Simulation summary

Q: What does r2SCAN meta-GGA give for a Ga atom (neighbours O at 1.85, 1.96 and 1.99 Å; H at 1.55 Å; nearest metal Zn at 3.15 Å; 1.55 Å from the defect) at an O vacancy holding one H (charge +1; as H on metal; the missing O was bonded to 3 Ga; nearest metals Ga at 1.7 Å, Ga at 2.7 Å, Zn at 3.2 Å, Ga at 3.3 Å and Zn at 3.5 Å) in amorphous In-Ga-Zn oxide (In:Ga:Zn = 1:2:1) (remark: not checked against measurements; a learned potential made the glass; without the cell's charged background, about 0.2 eV higher per unit of positive charge; with the core hole its sign may differ)?
A: The initial-state Ga 1s binding-energy shift (relative to its element's mean in the defect-free film) is 0.26 eV and the initial-state Ga 1s binding-energy shift (relative to the same atom without the defect) is -0.05 eV.